| compound | system | method | remark | result |
|---|---|---|---|---|
| pristine Ir(111) | F atom (bonded to Ir of the surface; one of 2 alike) of reacted NF3 (split into FN (on Ir) and 2 × F (on Ir)), adsorbed at a surface density of 0.98 × 10¹⁴ per cm² | RPBE ΔSCF on r²SCAN+rVV10 geometries | its lab check passed, but had no case like this; other products may be lower | fluorine 1s electron binding energy below the Fermi level after calibration against a single experimental peak 681.86 eV |
| AlN(0001) with 3/4 ML of F (1 ML = one per top-layer Al atom) | surface F atom (bonded to Al, and to Al of the adsorbate; 0.1 Å below the adsorbate-free surface's top heavy atom; one of 2 alike) beside reacted AlMe2Cl (split into C2H6Al (on Al and F) and Cl (on Al)), adsorbed at a surface density of 1.00 × 10¹⁴ per cm² | PBEsol ΔSCF on r²SCAN+rVV10 geometries | its lab check passed, but had no case like this; the slab has an unscreened polarization field; the slab's own field lowers the top's lines by roughly 0.55 eV against the substrate's; other products may be lower | F 1s binding energy (referenced to the vacuum level of the adsorbate-free surface, calibrated to one measured line) 693.39 eV |
| fluorinated (-111) face of monoclinic-phase HfO2 carrying 18.3 fluorine atoms per square nanometer | surface F atom (bonded to Hf; 0.5 Å below the adsorbate-free surface's top heavy atom) beside intact adsorbed EtOH, adsorbed at a surface density of 0.76 × 10¹⁴ per cm² | HSE06 ΔSCF on r²SCAN+rVV10 geometries | its lab check passed, but had no case like this; the surface is metastable, as it has a lower form; a bond of the surface opens | F 1s binding energy (referenced to the vacuum level of the adsorbate-free surface, calibrated to one measured line) 691.14 eV |
| NH2/NH-terminated β-Si3N4(0001) with 6.0 NH2 nm⁻² and 6.0 NH nm⁻² | F atom (bonded to Si of the surface; accepting an H bond from N) of reacted F2 (split into FH2N (with NH2 from the slab, with no bond to the surface) and F (on Si)), adsorbed at a surface density of 0.67 × 10¹⁴ per cm² | PBEsol ΔSCF on r²SCAN+rVV10 geometries | its lab check passed, but had no case like this; other products may be lower | F 1s binding energy (referenced to the vacuum level of the adsorbate-free surface, calibrated to one measured line) 689.86 eV |
| clean surface of InGaZnO4 in the amorphous phase | F atom (bonded to Zn and In of the surface) of reacted HF (split into F (on In and Zn) and H (on O)), adsorbed at a surface density of 0.86 × 10¹⁴ per cm² | HSE06 ΔSCF on r²SCAN+rVV10 geometries | its lab check passed, but had no case like this; one small patch, and a learned potential made the glass; other products may be lower | F 1s binding energy (referenced to the vacuum level of the adsorbate-free surface, calibrated to one measured line) 690.72 eV |
| amorphous SiO2 after drying, with 1.4 free OH/nm² and exposed, strained Si centers | F atom (bonded to Si of the surface) of reacted SiF4 (split into F3Si (on O) and F (on Si)), adsorbed at a surface density of 0.69 × 10¹⁴ per cm² | r²SCAN ΔSCF on r²SCAN+rVV10 geometries | its lab check passed, but had no case like this; one small patch, and a learned potential made the glass; the surface is metastable, as it has a lower form; other products may be lower | F 1s binding energy (referenced to the vacuum level of the adsorbate-free surface, calibrated to one measured line) 692.76 eV |
| bare RuAl(110) surface | F atom (in F3Si; bonded to Si; one of 2 alike) of reacted SiF4 (split into F3Si (on Ru) and F (on Al and Ru)), adsorbed at a surface density of 1.00 × 10¹⁴ per cm² | r²SCAN ΔSCF on r²SCAN+rVV10 geometries | its lab check passed, but had no case like this; other products may be lower | fluorine 1s electron binding energy below the Fermi level after calibration against a single experimental peak 685.23 eV |
| amorphous Al2O3 with 7.2 OH per nm² | F atom (in a molecule with no bond to the surface; bonded to C; one of 3 alike) of intact adsorbed CF3COOH, coverage 0.90 per nm² | r²SCAN ΔSCF on r²SCAN+rVV10 geometries | its lab check passed, but had no case like this; one small patch, and a learned potential made the glass; the surface is metastable, as it has a lower form; at best metastable, as a reacted form is lower | F 1s binding energy (referenced to the vacuum level of the adsorbate-free surface, calibrated to one measured line) 693.59 eV |
| 2×1-reconstructed Si(100) slab with both atoms of every dimer singly F-terminated | surface F atom (bonded to Si of the adsorbate; 0.3 Å above the adsorbate-free surface's top heavy atom) beside reacted SiHCl3 (split into Cl2FHSi (with F from the slab, with no bond to the surface) and Cl (on Si)), adsorbed at a surface density of 0.85 × 10¹⁴ per cm² | PBEsol ΔSCF on r²SCAN+rVV10 geometries | its lab check passed, but had no case like this; other products may be lower | F 1s binding energy (referenced to the vacuum level of the adsorbate-free surface, calibrated to one measured line) 692.15 eV |
| O(2×2)/Ru(0001) surface with hcp-site O at 1/4 ML coverage | F atom (bonded to Hf; one of 2 alike) of intact adsorbed HfF4, adsorbed at a surface density of 0.99 × 10¹⁴ per cm² | r²SCAN ΔSCF on r²SCAN+rVV10 geometries | its lab check passed, but had no case like this | fluorine 1s electron binding energy below the Fermi level after calibration against a single experimental peak 684.24 eV |
| pristine (001) facet of C54-type TiSi2 | F atom (in F4Mo; bonded to Mo; one of 2 alike) of reacted MoF6 (split into F4Mo (on Si and Ti) and 2 × F (on Ti)), adsorbed at a surface density of 0.64 × 10¹⁴ per cm² | PBEsol ΔSCF on r²SCAN+rVV10 geometries | its lab check passed, but had no case like this; the thin slab distorts; the surface is metastable, as it has a lower form; other products may be lower | fluorine 1s electron binding energy below the Fermi level after calibration against a single experimental peak 683.86 eV |
| bare NiAl(110) surface | F atom (in F3S; bonded to S; one of 3 alike) of reacted SF6 (split into F3S (on Ni) and 3 × F (on Al)), adsorbed at a surface density of 1.08 × 10¹⁴ per cm² | RPBE ΔSCF on r²SCAN+rVV10 geometries | its lab check passed, but had no case like this; other products may be lower | fluorine 1s electron binding energy below the Fermi level after calibration against a single experimental peak 686.16 eV |